formula; space group; functional; E_f [eV/atom]; measured
CdSnSSe; P-6m2; mBEEF; -0.37; -
HfCo3Al2; P4/mmm, #123; DFT-PBEsol; -0.50; -
B2 MgTl; Pm-3m, #221; PET-OMAD-S (machine-learned potential); -0.09; formation enthalpy = -12 kcal/mol (298 K)
BaSrCu2Zn2; P-3m1, #164; DFT-HSE06; -0.11; -
Li2MgCdBiSb; Pmm2, #25; DFT-HSE06; -0.51; -
Ga3BNP3; Amm2; DFT-r2SCAN; -0.38; -
LaRhAsO; P4/nmm; DFT-PBEsol; -2.01; -
Ti3In3Al2; P-62m; r²SCAN+SOC; -0.27; -
Hf2SnSSe5; Cm, #8; HSE06+D3(BJ); -1.16; -
SbAsV2O8; P2; DFT (LDA); -2.01; -
Rb5NaSOTe; P4mm; DFT (LDA); -1.08; -
KLaSn2O6; Imm2; MACE-MPA-0 (machine-learned potential); -2.25; -